{"compound": "potassium lead oxide (K2PbO2)", "space_group": "P-1", "method": "r²SCAN", "volumetric mass density [g cm⁻³]": 4.68, "energy relative to the most stable decomposition products [meV/atom]": -9, "cohesive energy [eV per atom]": 3.44}
{"compound": "KZn4Sb3O12", "space_group": "R3", "method": "r²SCAN", "volumetric mass density [g cm⁻³]": 5.69, "energy relative to the most stable decomposition products [meV/atom]": -17, "cohesive energy [eV per atom]": 4.10}
{"compound": "lithium platinum hydride (Li2PtH6)", "space_group": "Fm-3m", "method": "r2SCAN+rVV10", "volumetric mass density [g cm⁻³]": 4.87, "energy relative to the most stable decomposition products [meV/atom]": -56, "cohesive energy [eV per atom]": 3.02}
{"compound": "lithium zinc antimonide (LiZnSb)", "space_group": "F-43m", "method": "r2SCAN+rVV10", "volumetric mass density [g cm⁻³]": 5.35, "energy relative to the most stable decomposition products [meV/atom]": -54, "cohesive energy [eV per atom]": 2.47, "experiment": "LiZnSb (GaGeLi type, P63mc): density = 5.222 g/cm³"}
{"compound": "Na4Si3B3O12Cl", "space_group": "P-43n", "method": "r2SCAN+rVV10", "volumetric mass density [g cm⁻³]": 2.54, "energy relative to the most stable decomposition products [meV/atom]": 25, "cohesive energy [eV per atom]": 5.88}
{"compound": "lanthanum aluminum oxide (La3AlO6)", "space_group": "Cmc2_1", "method": "r²SCAN", "volumetric mass density [g cm⁻³]": 5.76, "energy relative to the most stable decomposition products [meV/atom]": 22, "cohesive energy [eV per atom]": 6.87}
{"compound": "Ca3In2Si3O12", "space_group": "Ia-3d", "method": "r²SCAN", "volumetric mass density [g cm⁻³]": 4.44, "energy relative to the most stable decomposition products [meV/atom]": -19, "cohesive energy [eV per atom]": 5.90}
{"compound": "magnesium hafnium cadmium boride (MgHfCdB3)", "space_group": "P-3m1", "method": "r²SCAN", "volumetric mass density [g cm⁻³]": 7.63, "energy relative to the most stable decomposition products [meV/atom]": 30, "cohesive energy [eV per atom]": 5.19, "DOS at the Fermi level [per eV per atom]": 0.16}
{"compound": "KLu2Au3", "space_group": "P4/mmm", "method": "r²SCAN", "volumetric mass density [g cm⁻³]": 11.16, "energy relative to the most stable decomposition products [meV/atom]": 82, "cohesive energy [eV per atom]": 3.98, "DOS at the Fermi level [per eV per atom]": 0.60}
{"compound": "Hf3Ta3SiAs2", "space_group": "P-62m", "method": "PBEsol", "volumetric mass density [g cm⁻³]": 13.39, "DOS at the Fermi level [per eV per atom]": 1.23}
{"compound": "Ga2AlSe3Br2", "space_group": "P-3m1", "method": "r2SCAN+D4", "volumetric mass density [g cm⁻³]": 4.33}
{"compound": "Pb2PoSe", "space_group": "R-3m", "method": "r2SCAN+rVV10", "volumetric mass density [g cm⁻³]": 9.00, "energy relative to the most stable decomposition products [meV/atom]": 19, "cohesive energy [eV per atom]": 3.32}